GGA-PBE run on tetragonal zirconium oxide sulfide, -1.5% biaxial strain in the (001) plane (remark: doubtful) finished: mean electronic relative permittivity = 10.33, long-wavelength refractive index (mean over directions) = 3.214
PBE+D2 run on Ca2H2ClBr (P4mm, No. 99) finished: mean electronic relative permittivity = 4.012